Simulation summary

- Rh deposition on Rh(111) by thermal ALD with sequential exposures to the amidinate Rh(Me-amd)(CO)2 and to CH3CH(CH3)OH, doses: 10 Pa for 2 s then 100 Pa for 10 s, with 5 s purges, Me-amd: N,N'-dimethylacetamidinate: a mean-field microkinetic model on optB88-vdW//rev-vdW-DF2 (worse than guessing on published processes) (remark: this model missed its lab check; the model has no sink for the precursor's carbon, so any that stays limits growth; no growth of Rh, with solid C favoured; that may be false, as this functional puts deposition too far uphill) net growth per cycle (GPC) of Rh at 100 °C 0.00 atoms/nm², net growth per cycle (GPC) of Rh at 200 °C 0.010 atoms/nm²